Simulation summary

LAK on r2SCAN geometries run on amorphous InGaZnO4 of low density (4.75 g/cm³), O atom (bonded to 3 In and 1 Zn at 2.04 to 2.31 Å), defect-free, quenched sample 7 (remark: such values missed their lab check; a learned potential made the glass) finished: quadrupole coupling C_Q of ¹⁷O = 4.13 MHz